DFT results

| Crystal | Symmetry | Functional | Average volume of strontium atoms by Bader partitioning [Å³] | Average volume of platinum atoms by Bader partitioning [Å³] | Average volume of copper atoms by Bader partitioning [Å³] | Average volume of tin atoms by Bader partitioning [Å³] |
|---|---|---|---|---|---|---|
| Sr2Pt4CuSn3 intermetallic | P-4m2, no. 115 | DFT-r2SCAN | 18.8 | 26.6 | 15.5 | 20.6 |